Calculated properties

Al3NiMn2 (P4/mmm), (110) face, 7.8 Å film
functional: HISS
remark: doubtful: it includes the strain energy of another functional's geometry
surface energy: 1.27 J/m^2

LiBeN (P21/c), (001) surface, 9.4 Å film
functional: HISS
remark: doubtful: it includes the strain energy of another functional's geometry
surface energy: 2.78 J/m^2

RbGeF2Cl (P21/m), (010) face, 9.0 Å film
functional: HSE06
surface energy: 0.12 J/m^2

NiTi (Pnma), (010) surface, 6.1 Å film
functional: LDA
remark: doubtful: it includes the strain energy of another functional's geometry
surface energy: 2.73 J/m^2

NbRhO4 (P2/c), (010) face, 5.7 Å film
functional: HSE06
surface energy: 1.41 J/m^2

ordered Ba0.5Sr0.5 (P-3m1), (10-10) face, 11.0 Å film
functional: PET-OMAD-S (machine-learned potential)
surface energy: 0.26 J/m^2

Ca3MgAg2 (P4/mmm), (101) surface, 10.4 Å film
functional: GAM
remark: doubtful: it includes the strain energy of another functional's geometry
surface energy: 0.80 J/m^2

NbSrO3 (R-3c), (11-20) face, 11.4 Å film
functional: PBEsol
surface energy: 1.39 J/m^2

RbBr2Cl (Cm), (010) face, 10.2 Å film
functional: PBEsol
surface energy: 0.10 J/m^2

Cu2UAs2 (P-3m1), (11-20) face, 8.0 Å film
functional: PET-OMat-S (machine-learned potential)
surface energy: 0.98 J/m^2

PbMgSe2 (R3m), (11-20) face, 10.0 Å film
functional: HSE06
surface energy: 0.31 J/m^2

Ag4Al3 (R-3m), (11-20) surface, 4.3 Å film
functional: SCAN+rVV10
remark: doubtful: it includes the strain energy of another functional's geometry
surface energy: 1.27 J/m^2